Calculations on PdTiSb in Pnma with DFT (r2SCAN) yield an absolute local spin moment on Ti including SOC of 0.88 μB and a total spin magnetization with SOC of 0.99 μB per formula unit.

Calculations on La4SnTe2S in Imma with r2SCAN+rVV10 yield an avg. Bader vol. (La) of 24.5 Å3, an avg. Bader vol. (Sn) of 42.4 Å3, an avg. Bader vol. (Te) of 42.6 Å3 and an avg. Bader vol. (S) of 31.5 Å3.